Calculated properties

With SG4, we obtain for ε-dititanium nitride in P42/mnm, #136 a density of states within about 0.4 eV of the Fermi level of 0.502 states/eV per atom. With optB88-vdW, we obtain for Hf2ZrTe3S2Se in Cm, #8 a density of states within about 0.4 eV of the Fermi level of 0.206 states/eV per atom and an energy of mixing from Hf2ZrS5Se and Hf2ZrTe5Se in the Cm structure of 14.31 meV/atom.